Computed values

K adatom on free-standing monolayer 2H-WS₂ / HSE06 (remark: depends on the cell's size; not checked against measurements) / binding energy of the free neutral atom to the sheet (positive if bound): 1.21 eV
S adsorbed on free-standing single-layer h-BN / HSE06 (remark: not checked against measurements) / binding energy of the free neutral atom to the sheet (positive if bound): 0.56 eV
isolated Al adatom on an unsupported InSe monolayer / rev-vdW-DF2 (remark: depends on the cell's size; the same atoms are lower as another defect; not checked against measurements) / binding energy of the free neutral atom to the sheet (positive if bound): 1.76 eV
an adatom of Sn on free-standing monolayer SnS (puckered) / HSE06 (remark: not checked against measurements) / binding energy of the free neutral atom to the sheet (positive if bound): 1.62 eV
Li adatom on free-standing monolayer 2H-MoS₂ / r2SCAN+rVV10 (remark: depends on the cell's size; a carrier spreads over the cell; not checked against measurements) / binding energy of the free neutral atom to the sheet (positive if bound): 2.00 eV
isolated Cl adatom on an unsupported GaS monolayer / HSE06 (remark: not checked against measurements) / binding energy of the free neutral atom to the sheet (positive if bound): 1.15 eV
interstitial Si inside the layer in free-standing monolayer MoSi2N4 / rev-vdW-DF2 (remark: the same atoms are lower as another defect; not checked against measurements) / binding energy of the free neutral atom to the sheet (positive if bound): -2.86 eV
Zr adatom on freestanding monolayer 1T-ZrS₂ / HSE06 (remark: not checked against measurements) / binding energy of the free neutral atom to the sheet (positive if bound): 5.30 eV
K adatom on freestanding monolayer 1T-PtSe₂ / rev-vdW-DF2 (remark: depends on the cell's size; a carrier spreads over the cell; not checked against measurements) / binding energy of the free neutral atom to the sheet (positive if bound): 1.96 eV
Mo adatom on free-standing monolayer 2H-MoTe₂ / HSE06 (remark: the same atoms are lower as another defect; not checked against measurements) / binding energy of the free neutral atom to the sheet (positive if bound): 0.66 eV
Sc adatom on free-standing monolayer 2H-WSe₂ / rev-vdW-DF2 (remark: the same atoms are lower as another defect; not checked against measurements) / binding energy of the free neutral atom to the sheet (positive if bound): 1.53 eV
Se adatom on free-standing monolayer 2H-MoSe₂ / HSE06 (remark: not checked against measurements) / binding energy of the free neutral atom to the sheet (positive if bound): 1.05 eV
an adatom of S on the Se face on free-standing monolayer WSSe (Janus 2H) / rev-vdW-DF2 (remark: the same atoms are lower as another defect; not checked against measurements) / binding energy of the free neutral atom to the sheet (positive if bound): 1.71 eV
single-atom F adsorbate on free-standing penta-PdS₂ monolayer / rev-vdW-DF2 (remark: not checked against measurements) / binding energy of the free neutral atom to the sheet (positive if bound): 2.18 eV
an adatom of Pd on free-standing monolayer 1T-HfS2 / r2SCAN+rVV10 (remark: not checked against measurements) / binding energy of the free neutral atom to the sheet (positive if bound): 3.68 eV
an adatom of Ti on free-standing monolayer phosphorene / HSE06 (remark: the same atoms are lower as another defect; not checked against measurements) / binding energy of the free neutral atom to the sheet (positive if bound): 2.69 eV